Computed values

At the r2SCAN+rVV10 level, the (12-32) surface of N3S3F3 (R-3) shows a surface energy γ of 0.1 J m⁻².

According to DFT (r2SCAN), Tl2PbZrSe4 (C2/c) has a modulus of rigidity of 22 GPa and an elastic modulus of 56 GPa.